Computed values

r²SCAN gives ZrScYBaO₆ (#146) a shear modulus of 75 GPa and a Young's modulus of 193 GPa. r²SCAN+U predicts that AlFeBO₄ (#62) has a computed least direct gap of 3.48 eV. r²SCAN gives the (101) surface of SrMn2Co2Ge3 (P4mm) a surface energy of 0.82 J/m². r²SCAN+rVV10 predicts that GdBrCl (#160) (remark: the magnetic order is undecided) has a largest atomic moment of 7.30 μB, a magnetisation of 1.12 T and a lead of parallel spins over the best other order of 1 meV per magnetic atom. r²SCAN gives TiBeN₂ (#156) a net moment of 0.00 μB per atom. GGA-PBEsol predicts that Ga₃Rh₄Fe₂Ti₂Li (#164) has a computed band gap of 0.00 eV. r²SCAN+rVV10 predicts that In₃Te₄Br (#33) has a bulk modulus of 19 GPa. r²SCAN gives the (10-12) surface of ScOs2BC2 (P63/mmc) a work function of 4.48 eV.